DFT results

HfSHBr in No. 160 by r2SCANh => calculated bandgap 3.1 eV
SiC (silicon carbide) in No. 156 by PBEsol => calculated bandgap 1.6 eV; vs experiment: SiC (4H, P63mc): band gap = 3.26 eV (below 5 K)
Cu3Ir4Ge2 in No. 164, constrained to the Cu3Co4Ge2 lattice by HSE06 => calculated bandgap 0.0 eV
HfPdCuIn in No. 216, (110) biaxial strain, ε = +4.5% by r2SCAN-L => calculated bandgap 0.0 eV
Cd3HgSTe3 in No. 156, ε = -1.5% along [11-20], all other strain components zero by HSE06 => calculated bandgap 0.3 eV
Rb2LiAlCl6 in No. 225 by mTASK => calculated bandgap 7.3 eV
TaCr2Mn in No. 216, +2.4% (111) biaxial strain, out-of-plane dimension fixed by LDA => calculated bandgap 0.0 eV
AsCl2Br in No. 1, at p = 2 GPa by HSE06+D3 => calculated bandgap 3.1 eV
Sn2S3Te in P3m1 by HSE12s => calculated bandgap 0.0 eV
Zn2Sn2S3Se in R3m by GW (G0W0 from r2SCAN) => calculated bandgap 0.7 eV
MnAlSn in No. 62, (001) biaxial strain, ε = +0.8% by HSE06 => calculated bandgap 1.8 eV
HfCoGe2 in No. 129, (110) biaxial strain, ε = +4.5% by PBEsol => calculated bandgap 0.0 eV